Computed values

HSE06 hybrid DFT run on MgZnSi2As4 (I-4) finished: calculated smallest direct gap = 1.813 eV